formula & space group & case & functional & result \\
\hline
Sr2CuZn & R3m & +2.4% uniaxial strain along [11-20] & rVV10 & density of states within about 0.2 eV of the Fermi level 0.668 states/eV per atom; mean Fermi velocity 4.996 10⁵ m/s \\
AuCa$_2$ & Cmce & +1% [100] uniaxial strain & rMS-RPBEl & density of states within about 0.2 eV of the Fermi level 0.759 states/eV per atom \\
CoPtIrTi & Pmmm & - & optB88-vdW & density of states within about 0.2 eV of the Fermi level 0.667 states/eV per atom; mean Fermi velocity 3.858 10⁵ m/s \\
BaGe2 & P-3m1 & on the lattice of BaSi2 & r2SCAN & density of states within about 0.2 eV of the Fermi level 0.108 states/eV per atom \\